DFT results

Task: estimate the HSE06+D3(BJ) result for a 2D sheet of Ti$_2$SiAsTe$_2$ (P$\bar{4}$m2) (layer count 2) (remark: doubtful).
Answer: vacuum work function 4.76 eV

Task: estimate the MS-PBEl result for IrSnTe$_4$ (010) (C2/m) (8.2 Å thick film).
Answer: vacuum work function 4.65 eV

Q: What does r2SCAN give for BaMg$_5$Au$_2$ (010) (Immm) (12.4 Å thick film)?
A: The vacuum work function is 3.13 eV.

Q: What does PBEsol give for Zr$_3$Ni (100) (Cmcm) (8.0 Å thick film)?
A: The vacuum work function is 3.46 eV.

Task: estimate the vdW-DF-C09 result for the (100) surface of KMnTe2 (I-4m2) (6.4 Å film) (remark: doubtful).
Answer: vacuum work function 3.70 eV

Task: estimate the SG4 result for Sc$_4$Ru$_3$Si (110) (P4/mmm) (9.1 Å thick film).
Answer: vacuum work function 4.08 eV

Q: What does r2SCAN give for Ca$_4$Mg$_3$ (10$\bar{1}$0) (R$\bar{3}$) (8.6 Å thick film)?
A: The vacuum work function is 3.04 eV.

Q: What does r2SCAN give for PdNiSn$_4$ (101) (P4/mmm) (3.7 Å thick film) (remark: doubtful)?
A: The vacuum work function is 4.31 eV.